## zinc indium oxide (Zn29In2O32) (Amm2)
r2SCAN results
computed band-gap energy: 0.82 eV

## GeSiO4 (C2)
r2SCAN results
enthalpy of formation: -2.37 eV per atom